the reaction MoCp(CO)2(NO)* → Mo(CO)2(NO)* + (Cp)* on Mo(110) precovered with 4.6 NH per nm², 1.75 nm² cell by rev-vdW-DF2 (remark: this method missed its lab check on clean surfaces' barriers; an adsorbed state may be short-lived; the barrier may be far too high, as the path may not begin at the reactant's lowest pose; DFT didn't follow the whole path) -> activation barrier from the adsorbed reactant 2.58 eV
*Ti(CH₃)Cl₃ decomposition to *TiCl₃ + *CH₃ over the Al-terminated (110) facet of Al₃Ti already covered by 17.1 H adatoms per nm², surface cell area 1.4 nm² by RPBE//rev-vdW-DF2 (remark: the saddle has no imaginary mode on a rigid slab; the layer rearranges into a higher form than its reference, and a lower one may exist; the search may have missed a lower arrangement of the layer) -> activation barrier from the adsorbed reactant 0.51 eV